DFT-r2SCAN predicts that Nd3TaO7 (#36) (remark: 4f moments left out) has a total magnetic moment per atom of 0.00 Bohr magnetons per atom.

r2SCAN+rVV10 predicts that AuTe2Cl (#63) has a computed band gap Eg of 0.00 eV.

DFT-PBEsol gives RbLi2AcF6 (P4/mmm) a computed Eg (direct) of 7.13 eV.

vdW-DF-cx predicts that Sn2TaS2 (#166) has a total magnetic moment per atom of 0.00 Bohr magnetons per atom.